First-principles data

With TASK, we obtain for interstitial H near the interface of SiO₂ with GaN of either polarity (2.4 Å into the amorphous SiO2 from interface 2, the N face, (000-1), of GaN against SiO2, bonded to 1 O at charge +1, bonded to 1 Ga at charge -1) (remark: one site in one model; its depth differs with its charge; the same calculation in HSE06 missed its lab check) a thermodynamic charge transition level ε(+1/-1) referenced to the GaN valence band maximum of 2.47 eV.

Calculations on a Ga vacancy near the interface of Al2O3 on GaN(0001) (4.2 Å into the GaN from interface 2, the N face, (000-1), of GaN against Al2O3, at a site bonded to 4 N) with HSE (remark: one site in one model; a metastable level; a broken-symmetry spin state; this method missed its lab check) yield a thermodynamic charge transition level ε(+1/0) referenced to the GaN valence band maximum of 0.72 eV, a conduction band minimum of GaN minus the (+1/0) charge transition level of 2.49 eV, a thermodynamic transition level ε(+1/0) relative to the valence band maximum of amorphous Al₂O₃ of 2.20 eV and a trap depth below the conduction band of amorphous Al₂O₃, +1/0 transition of 3.24 eV.